Computed values

- RuIn3 in P42/mnm: BLYP theoretical band gap 0.32 eV
- NaGdSe2 in R-3m: DFT-HSE06 magnetization M 1.75 μB per atom
- CrZn3Se4 in P-43m, spins ferromagnetic: DFT-r2SCAN electronic DOS in a window of about ±0.4 eV centered on the Fermi energy 0.432 states/eV per atom, spin polarization around the Fermi energy 100 %, largest local magnetic moment (spin contribution) 3.644 μ_B
- Sr2Mn2CP2 in C2/m: DFT-PBEsol E_form -0.69 eV/atom
- BiNbO4 in Cmc21, (001) in-plane biaxial strain of +0.75%: DFT-PBEsol conduction-band effective mass 0.78 m_e
- Ba3Mo2O9 in R-3m: DFT-HSE06 cell volume per atom 14.1 Å³/atom
- Ti6Ge2Pt in P-62m: DFT-PBEsol frequency of the lowest Γ-point optical mode (negative values denote imaginary frequencies) 108.8 cm-1
- SrLiP in P63/mmc: optPBE-vdW cell volume per atom 22.4 Å³/atom
- MnFe3Ni12 in P4/mmm, under uniaxial strain of +1% in the [110] direction, other dimensions fixed: DFT-PBEsol mean nearest-neighbor separation 2.464 Å, shortest Ni–neighbor distance in the first coordination shell 2.454 Å, distance from Ni to its farthest first-shell neighbor 2.503 Å
- Na2LiWO3Cl3 in R3: HLE16 (remark: doubtful) conduction-band effective mass 5.59 m_e
- IrPd2NiSi4 in Pm: WC electronic DOS in a window of about ±0.2 eV centered on the Fermi energy 0.247 states/eV per atom
- Ni5PbGe in P4/mmm: MACE-MPA-0 (machine-learned potential) frequency of the lowest Γ-point optical mode (negative values denote imaginary frequencies) 78.25 cm-1